compound, space group, theory, isochoric specific heat capacity (298 K) [kJ/(kg K)]
Na4GeO4, P-1, r2SCAN, 0.800
In2TeSe2, I41md, r²SCAN+rVV10, 0.233